Simulation summary

## fcc Au (311), 3.7 Å thick film
PBE results
remark: doubtful: it includes the strain energy of another functional's geometry
surface energy: 0.94 J/m²
measured: Au (Fm-3m): mean surface energy = 1.4 J/m² (solid-vapor)

## Sr2ZrTiO6 (I4/m), neutral O vacancy (site 2 of 2), 40-atom cell, from the pure elements
MACE-MPA-0+D3(BJ) (machine-learned potential) results
defect formation energy: 5.60 eV

## hexagonal Ti₂Ga (P6₃/mmc), In incorporated on the Ga sublattice, 1/12 substitution
PBE results
remark: doubtful: it includes the strain energy of another functional's geometry
substitution energy: 1.04 eV

## ilmenite-type MnSnO₃ (R3̄)
PBE results
largest spin moment on one atom: 4.053 μB